Computed values

| crystal | symmetry | case | functional | remark | result |
|---|---|---|---|---|---|
| HgZr₂N | Cmcm | same cell size and shape as Zr₂ZnN | r2SCAN | without LO-TO splitting | highest zone-center phonon frequency 565 cm-1 |
| Ru₂Si | Fm3̄m | pressure: 4 GPa | PBEsol | - | theoretical band gap 0.00 eV |
| Ni2P | Fm-3m | - | LDA | - | density of states within about 0.2 eV of the Fermi level 0.766 states/eV per atom; mean Fermi velocity 4.741 10⁵ m/s |
| AlGa₂CuLa | Imm2 | - | PBEsol | without LO-TO splitting | highest zone-center phonon frequency 295 cm-1 |